Simulation summary

Q: What does LAK on r²SCAN geometries give for a Ga atom (bonded to 5 O at 1.89 to 1.99 Å) in amorphous oxide with a metal composition of In:Ga:Zn = 5:1:6 (defect-free, quenched sample 3) (remark: such values missed their lab check; a learned potential made the glass; the sign means little, as η is near 1)?
A: The gallium-71 quadrupolar coupling C_Q is -12.7 MHz.

Task: estimate the RPBE//rev-vdW-DF2 result for the reaction Ti(CH3CH(CH3)O)* → Ti(CH3C(CH3)O)* + H* on Si-terminated C54-TiSi2(111) (remark: this method puts whole depositions too far uphill).
Answer: reaction energy relative to isolated adsorbed species, without coadsorbate interactions 0.86 eV

Q: What does ωB97M-V//ωB97X-D3(BJ) give for the fragmentation of gaseous CFClBr⁺ to CFBr⁺ and a neutral Cl atom (remark: not checked against measurements)?
A: The E_diss at 0 K is 4.39 eV.

Q: What does r²SCAN ΔSCF on r²SCAN+rVV10 geometries give for a surface Ni atom (bonded to 4 Si, and to Cl of the adsorbate; 0.2 Å above the adsorbate-free surface's top heavy atom) beside reacted WCl6 (split into Cl4W (on Ni and Si) and 2 × Cl (on Si)) on bare (010) surface of NiSi (space group Pnma, b < a and b < c) (coverage 0.89 per nm²) (remark: its lab check passed, but had no case like this; the thin slab distorts; the surface is metastable, as it has a lower form; other products may be lower)?
A: The binding energy offset of the nickel 2p3/2 photoemission peak from the substrate's own peak is -0.85 eV, the Ni 2p3/2 core-level shift excluding final-state screening, relative to the same line of the substrate is -0.76 eV and the screening component of the substrate-referenced nickel 2p3/2 binding-energy shift is -0.09 eV.

Task: estimate the r²SCAN on r²SCAN+rVV10 geometries result for a surface Al atom (bonded to F and 4 O, and to F of the adsorbate; 3.3 Å below the adsorbate-free surface's top heavy atom) beside intact adsorbed BF3 on F-terminated amorphous Al2O3 (7.2 F nm⁻²) (coverage 0.90 per nm²) (remark: one small patch, and a learned potential made the glass; the surface is metastable, as it has a lower form; a bond of the surface opens).
Answer: Bader charge on Al in the ground state 2.53 e and final-state partial charge on Al from Bader analysis, including the charge of the core hole 3.02 e

Q: What does HISS give for a single N2 molecule in an interstitial position in amorphous Ga2O3 (at a site beside a void where it rests at charge 0 as an N2 molecule, with N bonded to no metal, and N bonded to no metal, Fermi level at the conduction band minimum, against N2 gas) (remark: a learned potential made the glass; not checked against measurements; without dispersion; one site in one model)?
A: The formation energy at charge 0 is 0.15 eV.

Task: estimate the HISS + transition-state theory with r²SCAN prefactors result for interstitial H in amorphous In-Ga-Zn oxide (In:Ga:Zn = 2:3:1) (174-atom sample no. 1) (remark: a learned potential made the glass; the activation energy is too high, to judge by measurements).
Answer: Ea of defect diffusion in charge state +1, 100–400 °C 1.34 eV and log10 D0 (cm²/s), q = +1, 100–400 °C -0.7

Task: estimate the r²SCAN (VASP) result for N occupying the C lattice site at a (4,4)-type quadruple Shockley fault lying in the (0001) plane of hexagonal SiC (P6_3mc) (4H polytype, Zhdanov numbers counted towards the Si face, charge +1) (remark: not checked against measurements; uncertain by about 0.01 eV from the potential step across the fault).
Answer: segregation energy (on the site nearest the fault plane, negative if bound, from the bulk's hexagonal site, from the side of the polar fault on which the guest's energy is lower) 0.125 eV and segregation energy (on the lowest site near the fault, negative if bound, from the bulk's hexagonal site, from the side of the polar fault on which the guest's energy is lower) 0.091 eV

Task: estimate the HSE06 result for EuGe2-type CaSi2 (r2SCAN structure).
Answer: areal ballistic conductance for transport normal to the (0001) plane 0.132 ×10¹⁵ S/m², areal ballistic conductance for transport normal to the (10-10) plane 0.193 ×10¹⁵ S/m², areal ballistic conductance for transport normal to the (11-20) plane 0.192 ×10¹⁵ S/m² and areal ballistic conductance for transport normal to the (10-11) plane 0.181 ×10¹⁵ S/m²

Q: What does scalar-relativistic PBE0 give for a neutral Ga atom interacting with a second neutral Ga atom in vacuum (lowest electronic state found, relative to the separate atoms) (remark: not checked against measurements)?
A: The interaction potential at an internuclear distance of 2 Å is -0.328 eV and the interaction potential at an internuclear distance of 2.2 Å is -1.115 eV.

Q: What does r²SCAN + harmonic transition-state theory give for non-defect O atom near the interface of a-InGaZnO4 with an a-SiO2 overlayer (4.3 Å into the amorphous InGaZnO4 from interface 2, total charge +1, reaction: O-H → H on another O, sought towards the channel's middle) (remark: one path at one site in one model; the products have a lower arrangement; only H's modes are counted; no tunnelling; not checked against measurements)?
A: The H/D KIE for the reverse step at 125 °C is 3.6 and the H/D KIE for the reverse step at 400 °C is 2.4.

Task: estimate the r²SCAN result for an O atom (bonded to 2 In and 2 Ga; 2.96 Å from the defect) at interstitial H (charge -1; as a hydroxyl; nearest metals Ga at 2.5 Å, In at 2.7 Å, In at 3.0 Å, In at 3.0 Å and In at 3.3 Å) in amorphous oxide with a metal composition of In:Ga:Zn = 3:1:1 (remark: such values missed their lab check; a learned potential made the glass; it may ionize in a larger cell; metals trap two of the electrons, and in HSE06 such forms are almost never as stable as charge +1; includes a lasting rearrangement of the glass).
Answer: ¹⁷O NMR quadrupolar coupling parameter C_Q 3.43 MHz and electric-field-gradient (EFG) asymmetry η 0.61

Task: estimate the r²SCAN result for Bi at the fcc Au Σ9 (221)[1-10] symmetric tilt GB (substituting for Au 2.5 Å from the boundary plane, one solute atom per 0.77 nm²) (remark: this method missed its lab check).
Answer: segregation energy relative to a substitutional site in bulk Au (negative = favorable segregation) -0.34 eV

Task: estimate the HSE06 result for Ru on Se's site in free-standing monolayer 2H-WSe2 (remark: such sites, shapes and spins missed their lab check).
Answer: total spin magnetisation (q = -1) 1 Bohr magnetons, minimum Ru–W distance for defect charge -1 2.53 Å and Bader charge on Ru (q = -1) -0.24 e

Task: estimate the B2GP-PLYP-D3(BJ)//ωB97X-D3(BJ) result for the reaction BBr2(SH)(g) + e⁻ → BBr2⁺(g) + SH⁻(g) + e⁻ (remark: not checked against measurements).
Answer: thermodynamic energy threshold E_thr at 0 K 9.29 eV

Q: What does r²SCAN+rVV10 give for one He atom on free-standing monolayer 1H-MoS2 with two neighbouring S vacancies in the upper face (remark: r2SCAN+rVV10 missed its lab check on the few such cases measured)?
A: The relative energy of the membrane-crossing TS (free gas + sheet = 0) is 5.02 eV, the adsorption energy (in its physisorption well on the upper side, negative if bound) is -0.014 eV and the barrier to pass through the sheet from its physisorption well on the upper side is 5.03 eV.